formula & symmetry & functional & remark & highest optical phonon frequency at Γ [1/cm] \\
\hline
AlBNAs & Pmm2, No. 25 & r²SCAN & without LO-TO splitting & 821 \\